Calculated properties

compound	symmetry	case	theory	result
Fe6IrRu	P-3m1	2 + 2 superlattice	LAK	density of states within about 0.4 eV of the Fermi energy 1.171 states/eV per atom
FeIrTi2	Fm-3m	-	optPBE-vdW	density of states within about 0.4 eV of the Fermi energy 0.717 states/eV per atom; spin polarization around the Fermi energy 41.41 %; largest local spin magnetic moment μ_spin 1.280 μ_B; magnetocrystalline anisotropy per atom (positive favours an easy axis over an easy plane) 0.000 meV per atom; magneto-crystalline anisotropy energy (MAE) per volume (positive values favour an easy axis) 0.000 MJ/m³; orbital moment of the most magnetic element 0.010 μ_B
Ni3Ti2	Cmcm	-	r²SCAN	heat of formation -0.42 eV atom⁻¹
Ag4Au2InSn	P3m1	2 + 2 superlattice	GGA-PBEsol	density of states within about 0.4 eV of the Fermi energy 0.310 states/eV per atom
BaBiCu	P63/mmc	-	WC	calculated band gap 0.00 eV
Ca2CuGeNi3Si	P3m1	2 + 2 superlattice	HSE	calculated band gap 0.00 eV
CLaNb2Si2	P4/mmm	-	HSE	density of states within about 0.4 eV of the Fermi energy 0.412 states/eV per atom
NbVSe4	R3m	1 + 1 superlattice	r²SCAN+D3(BJ)	V/N 21.0 A^3/atom